Calculated properties

formula	space group	system	method	remark	result
fluorite-type purple plague	-	dilute Mn dopant	DFT (r2SCAN)	it replaces Al	heat of solution at saturation 0.41 eV; change of volume 2.2 Å³ per solute atom; solute moment 4.1 μB
Sc₃S₄	C2/m	dilute Zr_Sc defect	DFT (r2SCAN)	-	heat of solution at saturation 0.17 eV; change of volume -1.0 Å³ per solute atom
ScZrMo4	F-43m	dilute Al solute	DFT (r2SCAN)	it replaces Mo	heat of solution at saturation 0.69 eV; change of volume -0.2 Å³ per solute atom
tantalum arsenide	I4₁md	dilute W dopant	DFT (r2SCAN)	it replaces Ta	heat of solution at saturation 0.65 eV; change of volume -2.5 Å³ per solute atom
η-Ta2N3	Pnma	dilute Te solute	DFT (r2SCAN)	it replaces Ta; Another defect let the crystal relax to a form that is 3 meV per atom lower, so the crystal may be unstable, though in a metal so small a gain may come from the sampling of k-points	heat of solution at saturation 5.84 eV; change of volume 7.5 Å³ per solute atom
La3In4Ge	I4/mcm	dilute B solute on Ge's site	DFT (r2SCAN)	-	heat of solution at saturation 2.60 eV; change of volume -10.1 Å³ per solute atom
rock-salt yttrium arsenide	-	dilute Ta dopant	DFT (r2SCAN)	it replaces Y	heat of solution at saturation 1.24 eV; change of volume -20.3 Å³ per solute atom
CoRu	Pmma	dilute Mn dopant	DFT (r2SCAN)	it replaces Co	heat of solution at saturation 0.05 eV; change of volume 1.8 Å³ per solute atom; solute moment 2.9 μB
MnFeGe	P3̄m1	dilute B_Ge defect	DFT (r2SCAN)	-	heat of solution at saturation 1.18 eV; change of volume -10.4 Å³ per solute atom
bismuth iridate	Fd3̄m	dilute Co dopant	DFT (r2SCAN)	it replaces Bi	heat of solution at saturation 0.04 eV; change of volume -9.4 Å³ per solute atom; solute moment 2.5 μB
CaAuBi	F4̄3m	dilute Mo dopant	r2SCAN+rVV10	it replaces Ca	heat of solution at saturation 2.74 eV; change of volume -6.1 Å³ per solute atom; solute moment 3.0 μB
1T-vanadium diselenide	P3̄m1	dilute Mn dopant	r2SCAN+rVV10	it replaces V	heat of solution at saturation -0.10 eV; change of volume 2.8 Å³ per solute atom; solute moment 3.2 μB
Nb₂AlC MAX phase	P6₃/mmc	dilute Bi dopant	DFT (r2SCAN)	it replaces Al	heat of solution at saturation 0.89 eV; change of volume 8.3 Å³ per solute atom
LaAsS	Pnma	dilute Si dopant	DFT (r2SCAN)	it replaces As	heat of solution at saturation 0.97 eV; change of volume 0.6 Å³ per solute atom; solute moment 0.2 μB
perovskite calcium ruthenium trioxide	-	dilute As dopant	DFT (r2SCAN)	it replaces Ru	heat of solution at saturation 1.41 eV; change of volume -3.5 Å³ per solute atom
Pd3Si	Pnma	dilute Rh solute	DFT (r2SCAN)	it replaces Pd	heat of solution at saturation 0.13 eV; change of volume -1.4 Å³ per solute atom
Ti3W	Fm-3m	dilute Mn solute	DFT (r2SCAN)	it replaces W	heat of solution at saturation -0.53 eV; change of volume 0.9 Å³ per solute atom; solute moment -3.6 μB
MnCoGe	P3m1	dilute Zr dopant	DFT (r2SCAN)	it replaces Mn	heat of solution at saturation 1.01 eV; change of volume 8.1 Å³ per solute atom
Hf₂PdSb₃	P4̄m2	dilute Te dopant	DFT (r2SCAN)	it replaces Pd	heat of solution at saturation -0.07 eV; change of volume 10.7 Å³ per solute atom
TiBi₂	Fddd	dilute Al dopant	DFT (r2SCAN)	it replaces Bi	heat of solution at saturation 0.66 eV; change of volume -9.1 Å³ per solute atom
SrSn3	R-3m	dilute Si solute	DFT (r2SCAN)	it replaces Sn	heat of solution at saturation 0.72 eV; change of volume -7.3 Å³ per solute atom
YCu₂	Imma	dilute Ba dopant	DFT (r2SCAN)	it replaces Y	heat of solution at saturation 1.14 eV; change of volume 12.7 Å³ per solute atom
Ti3P-type Nb₃Si	-	dilute Sb dopant	DFT (r2SCAN)	it replaces Si	heat of solution at saturation 1.02 eV; change of volume 9.6 Å³ per solute atom
A15 V3Ge	Pm-3n	dilute Te solute	DFT (r2SCAN)	it replaces Ge	heat of solution at saturation 0.35 eV; change of volume 5.4 Å³ per solute atom
tetragonal perovskite SRO	I4/mcm	dilute Te dopant	DFT (r2SCAN)	it replaces Ru	heat of solution at saturation 1.48 eV; change of volume 5.7 Å³ per solute atom
L10 NiPt	P4/mmm	dilute Mg dopant	DFT (r2SCAN)	it replaces Ni	heat of solution at saturation 0.37 eV; change of volume 4.6 Å³ per solute atom
La₃TiBi₅	P6₃/mcm	dilute Fe dopant	r2SCAN+rVV10	it replaces Ti	heat of solution at saturation 1.22 eV; change of volume -0.1 Å³ per solute atom; solute moment 3.3 μB
Ta₃B₂	P4/mbm	dilute O_B defect	DFT (r2SCAN)	-	heat of solution at saturation 2.78 eV; change of volume 2.5 Å³ per solute atom
Cr3Ge	Pm-3n	dilute P solute	DFT (r2SCAN)	it replaces Ge	heat of solution at saturation 0.64 eV; change of volume -10.3 Å³ per solute atom
fluorite-type CoSi2	Fm-3m	dilute Mo solute	DFT (r2SCAN)	it replaces Si	heat of solution at saturation 1.40 eV; change of volume 6.0 Å³ per solute atom
Y₃Rh	Pnma	dilute Mn dopant	DFT (r2SCAN)	it replaces Rh	heat of solution at saturation 0.45 eV; change of volume 6.6 Å³ per solute atom; solute moment -3.8 μB
HfMn₆Ge₆	P6/mmm	dilute Zr dopant	DFT (r2SCAN)	it replaces Hf	heat of solution at saturation -0.04 eV; change of volume 1.3 Å³ per solute atom